DFT results

DFT (r2SCAN) run on Ti substituting for Ru at the coincidence interface of RuAl(110) with Ti-terminated TiN(111), one solute atom per 1.64 nm², matched at 13:21 surface cells, rotated by 11.3°, TiN strained by 1.7% and -1.2% (remark: not checked against measurements; an idealized interface, with no sites tried inside the TiN; the conductor would break within itself first) finished: energy to move a solute from a substitutional site in bulk RuAl to the RuAl fracture surface (negative if bound) = -0.90 eV
DFT (r2SCAN) run on Cl substituting for Al at the metastable form of the coincidence interface of RuAl(110) with O-terminated α-quartz SiO2(0001), Γ = 1/1.26 atoms/nm², 10:6 interface supercell, twisted by 0°, SiO2 lattice strained 1.1% and -1% (remark: not checked against measurements; an idealized interface, with no sites tried inside the SiO2; the partner has distorted; the clean interface may be only metastable; may not be fully relaxed; the host has moments that may be an artifact; the interface was relaxed in a higher electronic state; the conductor would break within itself first; the fracture surfaces are metastable; the bare oxygen-rich face may have a lower form) finished: energy to move a solute from a substitutional site in bulk RuAl to the RuAl fracture surface (negative if bound) = -5.85 eV